Computed values

[r2SCAN+rVV10] wurtzite GaN co-doped with Ca (16.7% of cation sites) and Hf (16.7% of cation sites), (0001) film under +2% biaxial strain, one quasirandom Ga32Ca8Hf8N48 supercell, lowest of the unconstrained polarization-reversal paths found, 48 f.u. reversed (remark: not checked against measurements): switching barrier = 61.0 meV per formula unit
[LDA] wurtzite Al0.75Sc0.25N with Si on 6.25% of the cation sites and compensating vacancies on 2.08% of the cation sites, (0001) film at +3% biaxial strain, one quasi-random Al32Sc12Si3N48 cell, lowest unconstrained path found for polarization reversal in 48 formula units (remark: not checked against measurements): switching barrier = 43.4 meV per formula unit
[LDA] cation–anion codoped Pca2₁ Hf0.5Zr0.5O2 (Sc on 3.12% of cation sites, F on 1.56% of anion sites), fully relaxed at zero stress, one Zr16Hf15ScO63F special quasirandom structure, uniform switching path that exchanges the polar and spacer layers (remark: not checked against measurements; the band's highest image may be no saddle; another path to the same state is lower): switching barrier = 147.6 meV per formula unit
[HSE06 on r2SCAN+rVV10 geometries] polar o-ZrO2 co-doped on the cation sublattice with Ca (6.25%) and W (6.25%), zero external stress, single Zr28Ca2W2O64 SQS cell, concerted ferroelectric switching by O migration across the cation layers via Pbcm (remark: not checked against measurements): switching barrier = 149.9 meV per formula unit